DFT results

formula	space group	method	DOS effective mass m_d* of the conduction band [m₀]	conduction-band effective DOS at 300 K [cm^-3]	separation between the lowest conduction band and the next one of the same spin [eV]	valence band DOS mass [m₀]	effective density of states in the valence band at 300 K [cm^-3]	VB1–VB2 splitting in the spin channel of the VBM [eV]
C10H12Co2N2O10	P21/c	r2SCAN+rVV10	9.6	7.4e+20	0.00	18	1.9e+21	0.00
ULiNa2O4	I4/mmm	r2SCAN+U	8.8	6.5e+20	0.00	44	7.2e+21	1.07